- GeBi2Te4 (space group R3m), sheet, 1 layer: PBE calculated E<sub>g</sub>^dir 0.638 eV; vs observed: bulk GeBi2Te4 (trigonal, R-3m): band gap = 0.19 eV
- rhombohedral cadmium metastannate, (11-20) facet, film thickness 8.2 Å: PBE0 calculated E<sub>g</sub>^dir 3.393 eV; vs observed: bulk CdSnO3 (ilmenite, R-3): band gap = 3.07 eV